First-principles data

* 4H-ZnS (P6₃mc): G0W0 with spin-orbit coupling calculated E_g 3.7 eV; vs experimental value: band gap 3.85 eV (4H)
* AlRbF₄ (P4/mbm): HSE calculated E_g 9.7 eV
* NaAs (P2₁2₁2₁): HSE calculated E_g 1.2 eV
* Ag3FeV2O8 (C2/c): HSE calculated E_g 2.8 eV